Computed values

MoCl5 adsorbed on B-precovered Mo(321) with 16.2 B atoms per nm², surface cell area 1.11 nm² by rev-vdW-DF2 (remark: it may split as it lands; the search may have missed a lower arrangement of the layer) -> shortest bond from adsorbate Mo to surface B 2.19 Å, shortest bond from adsorbate Mo to surface Mo 3.04 Å, shortest bond from adsorbate Cl to surface Mo 2.45 Å, shortest bond from adsorbate Cl to surface B 1.91 Å, longest Mo-Cl bond length within the adsorbate 2.71 Å